First-principles data

GGA-PBEsol predicts that ordered Mg0.5Zn0.5Se (Pna21, #33) has a ⟨ε∞⟩ of 5.839 and a static refractive index n(0) averaged over directions of 2.416.
SCAN+rVV10 gives HfNb (P21/m, #11) an average DOS within approximately ±0.2 eV of the Fermi level of 1.270 states/eV per atom and an avg. Fermi velocity vF of 3.166 10⁵ m/s.